Simulation summary

RPBE ΔSCF on r²SCAN+rVV10 geometries predicts that a surface Mo atom (bonded to 14 Mo; 3.4 Å below the surface's top heavy atom; one of 16 alike) of Mo(110) with half a monolayer of O adsorbed at three-fold hollows in a (2×1) pattern has a Mo 3d5/2 core-level binding energy relative to EF (calibrated against one experimental peak) of 227.99 eV and a Mo 3d5/2 core-level shift with respect to the substrate line of 0.09 eV.
transition-state theory on HSE06-D3(BJ)//r²SCAN+rVV10 predicts that the reaction SiHCl3(g) → SiHCl2* + Cl* (dissociative adsorption; SiHCl2 goes to the Ge atom and Cl to the Si atom) at neighbouring atoms of two dimers in one row (bare Si and bare Ge) on Si(001)-(2×1) with all other surface sites capped by H (2.36 nm² surface cell) (remark: r2SCAN+rVV10 missed its lab check on barriers) has a base-10 logarithm of the rate constant (s⁻¹) at 800 °C, with the adsorbed state as the initial state of 10.9 and a base-10 logarithm of the rate constant (s⁻¹) at 1000 °C, with the adsorbed state as the initial state of 11.1.
HSE06 ΔSCF on r²SCAN+rVV10 geometries predicts that a C atom (bonded to 3 H and C) of intact adsorbed MeCHO on non-crystalline Al2O3 carrying 7.2 OH per nm² of surface (adsorbate coverage of 0.90 per nm²) (remark: one small patch, and a learned potential made the glass; the surface is metastable, as it has a lower form; at best metastable, as a reacted form is lower; less sure, as electrons probably drifted into a level that the hole pulls down) has a C 1s binding energy (referenced to the vacuum level of the adsorbate-free surface, calibrated to one measured line) of 291.63 eV.
r²SCAN-D4//PBE0-D3(BJ) predicts that the gas-phase reaction SnCl4 + H2O → SnCl3(OH) + HCl (remark: not checked against measurements) has an enthalpy change of the reaction at 298 K of 52.4 kJ/mol.
HSE06 ΔSCF on r²SCAN geometries predicts that the metal atom (of those within 4 Å) whose 1s level changes most at interstitial H (charge +1) in amorphous In-Zn-O with In:Zn = 1:5 (remark: not checked against measurements; a learned potential made the glass; without the cell's charged background, about 0.2 eV higher per unit of positive charge; most sites include a lasting rearrangement of the glass) has an average Zn 2p binding energy shift for 7 sites occupied by Zn, with respect to the Zn average in the defect-free film of 0.16 eV, a ΔEB(Zn 2p) relative to the Zn average in the defect-free film (minimum of 7 Zn sites) of -0.10 eV and an Eb(Zn 2p, highest of 7 Zn sites) − Eb(Zn 2p, defect-free film mean) of 0.58 eV.
harmonic transition-state theory on optB88-vdW//rev-vdW-DF2 gives SiH3Cl(ads) → SiH2Cl(ads) + H(ads) on Si-terminated CoSi2(111) (remark: the same calculation in rev-vdW-DF2 missed its lab check on barriers; DFT didn't follow the whole path) a log₁₀ of the forward rate constant kf (s⁻¹) at 200 °C of 8.8, a log₁₀ of the forward rate constant kf (s⁻¹) at 300 °C of 9.5, a log₁₀ of the forward rate constant kf (s⁻¹) at 400 °C of 10.0, a common logarithm of the rate constant of the back reaction in s⁻¹ per site, at 300 °C and unit coverages of 2.8 and a log10 of the reaction probability per incident gas molecule at 300 °C of -2.6.
HSE06 on r²SCAN geometries predicts that InGaZnO4:Ti (R3m, 25% substitution on the Zn site, [Ti] = 3.1×10²¹ cm⁻³) (crystal with separate Ga and Zn layers, neutral dopants in a periodic supercell, undoped r2SCAN lattice parameters, without SOC) (remark: not checked against measurements; the band is ill-defined, so it's taken as rigid; dopant states pin the Fermi level, so the carrier count is an estimate) has a height of the Fermi level above the conduction band bottom of 1.876 eV.
PBEsol gives the band of the Ge-H stretch of GeH2 bonded to two Si (the lower in wavenumber of 2 such; one mode per cell) at the reacting site before the step H* + H* → H2(g) (with both atoms from the first of two neighbouring top atoms that aren't dimerised (SiH-H and GeH-H); each site atom also has an outer H) on hydrogen-covered 2×1 silicon (001) surface (cell area 2.4 nm²) (remark: not checked against measurements; rough, from few k-points) an in-plane infrared intensity Ix + Iy per cell of 190 km/mol.
r2SCAN predicts that a H2 molecule at an interstitial site in amorphous InGaZnO with an In:Ga:Zn ratio of 3:1:1 (Fermi level at the CBM, referenced to gas-phase H2) (remark: a learned potential made the glass; not checked against measurements) has a standard deviation of the formation energy of intact H2 over void-adjacent sites in charge state 0 of 0.10 eV.
HSE06-D3(BJ)//r²SCAN+rVV10 predicts that the reaction O-H* + HfCp(NMe2)3 → O-Hf(NMe2)3* + CpH (HfCp(NMe2)3 = (cyclopentadienyl)tris(dimethylamido)hafnium) on non-crystalline SiO2 with 4.1 surface OH groups per square nanometer (1.45 nm² supercell) (remark: not checked against measurements; includes a surface proton's move; one patch of a glass that a learned potential made; the slab has a lower form) has an energy of the adsorbed products relative to the separated reactants of -1.14 eV, a net reaction energy with reactants and products at infinite separation of -0.76 eV and a product desorption energy of 0.38 eV.
r²SCAN+rVV10//rev-vdW-DF2 predicts that a layer of adsorbed C5H5 on a Ru(10-11) slab (surface cell area 1.59 nm²) (remark: not checked against measurements) has a mean formation energy per adsorbate at 0.6 per nm², against CH4(g) and H2(g) of 3.66 eV, a mean formation energy per adsorbate at 1.3 per nm², against CH4(g) and H2(g) of 3.75 eV, a mean formation energy per adsorbate at 1.9 per nm², against CH4(g) and H2(g) of 3.88 eV, a mean formation energy per adsorbate at 2.5 per nm², against CH4(g) and H2(g) of 3.96 eV, a mean formation energy per adsorbate at 3.2 per nm², against CH4(g) and H2(g) of 4.20 eV and a mean formation energy per adsorbate at 3.8 per nm², against CH4(g) and H2(g) of 4.43 eV.
PBEsol on rescaled r²SCAN geometries predicts that interstitial S in NiAl [Pm-3m] (most stable site, S taken from S2 gas) (remark: not checked against measurements) has an energy of solution ΔE_sol (ZPE not included) of 2.96 eV and a ZPE-corrected solution energy (ZPE from r2SCAN) of 3.00 eV.